Compound & Space group & Case & Method & Result \\
\hline
KPrSe$_{2}$O$_{8}$ & P2$_{1}$/c & - & r2SCAN & one-dimensional rms displacement of K atoms at 298 K 0.133 Å; one-dimensional rms displacement of Pr atoms at 298 K 0.083 Å; one-dimensional rms displacement of Se atoms at 298 K 0.087 Å; one-dimensional rms displacement of O atoms at 298 K 0.121 Å \\
CsYbBr3 & Pm-3m & electrons & HSE06+SOC & thermopower at 600 K for a doping level of 1e+18 cm⁻³ -437 μV/K; thermopower at 600 K for a doping level of 1e+19 cm⁻³ -243 μV/K; thermopower at 600 K for a doping level of 1e+20 cm⁻³ -89 μV/K \\